Within r²SCAN, a substitutional mercury impurity at the titanium site in antiferrodistortive strontium titanium oxide (charge -2) (remark: such values missed their lab check, which had only other elements) is found to have an initial-state Sr 3d core-level shift ΔE$_{B}$ with respect to the perfect crystal for the atom at 3.3 Å from the defect centre of 0.28 eV, an initial-state Sr 3d BE shift vs. pristine bulk (4-atom average, 3.4 Å from defect center, 3rd highest value of 3 site types there) of -0.01 eV, an initial-state ΔE$_{B}$(Sr 3d) w.r.t. perfect crystal (one atom at r = 3.4 Å from defect center, 2nd highest value of 3 site types at this r) of 0.02 eV, a Sr 3d binding energy shift from the defect-free crystal in the initial-state approximation, for one atom 3.4 Å from the defect centre (highest value of 3 site types at this distance) of 0.12 eV, an initial-state Sr 3d core-level shift ΔE$_{B}$ with respect to the perfect crystal for the atom at 3.5 Å from the defect centre of -0.02 eV and a mean initial-state Ti 2p binding energy shift of 5 atoms at 3.9 Å from the defect centre, relative to the pristine crystal of -0.34 eV.